| formula | system | functional | result |
|---|---|---|---|
| gaseous Sc(OH)3 | name: trihydroxoscandium | ωB97M-V//ωB97X-D3(BJ) | Sc 4s character of the added electron's orbital in the geometry-optimised anion 42 %; Sc 3d character of the added electron's orbital in the geometry-optimised anion 23 %; share of the attached electron's orbital in the relaxed anion not accounted for by the isolated atoms' occupied shells 33 %; rms radius of the anion orbital holding the extra electron after geometry relaxation 2.8 angstrom |
| gaseous ScI | name: scandium monoiodide | ωB97M-V//ωB97X-D3(BJ) | Sc 4s character of the added electron's orbital in the geometry-optimised anion 79 %; I 5p character of the added electron's orbital in the geometry-optimised anion 4 %; share of the attached electron's orbital in the relaxed anion not accounted for by the isolated atoms' occupied shells 14 %; rms radius of the anion orbital holding the extra electron after geometry relaxation 2.6 angstrom |
| gaseous ScMe2 | name: dimethylscandium | ωB97M-V//ωB97X-D3(BJ) | Sc 4s character of the added electron's orbital in the geometry-optimised anion 52 %; Sc 3d character of the added electron's orbital in the geometry-optimised anion 24 %; share of the attached electron's orbital in the relaxed anion not accounted for by the isolated atoms' occupied shells 18 %; rms radius of the anion orbital holding the extra electron after geometry relaxation 2.5 angstrom |
| gaseous ScOCl | name: chlorooxoscandium | ωB97M-V//ωB97X-D3(BJ) | Sc 4s character of the added electron's orbital in the geometry-optimised anion 61 %; Sc 3d character of the added electron's orbital in the geometry-optimised anion 10 %; share of the attached electron's orbital in the relaxed anion not accounted for by the isolated atoms' occupied shells 25 %; rms radius of the anion orbital holding the extra electron after geometry relaxation 2.4 angstrom |
| gaseous ScH | name: scandium monohydride | ωB97M-V//ωB97X-D3(BJ) | Sc 4s character of the added electron's orbital in the geometry-optimised anion 64 %; H 1s character of the added electron's orbital in the geometry-optimised anion 9 %; Sc 3d character of the added electron's orbital in the geometry-optimised anion 5 %; share of the attached electron's orbital in the relaxed anion not accounted for by the isolated atoms' occupied shells 23 %; rms radius of the anion orbital holding the extra electron after geometry relaxation 2.8 angstrom |